Compound & System & Theory & d_av(Fe–N_amine) [Å] & Average Fe–O distance to the hydroxo ligands [Å] & Average Fe–OH₂ bond length [Å] & Number of hydrogen bonds donated to outer-sphere water molecules & H-bond count with outer waters (solute as acceptor) \\
\hline
monocation [Fe(C2H8N2)(OH)(H2O)3]⁺ in water solution & octahedral, quintet, ligand bound by 2 amine N; ligand, in any protonation state: ethylenediamine & B3LYP-D4/C-PCM with 12 explicit outer waters & 2.214 & 2.027 & 2.259 & 8 & 5 \\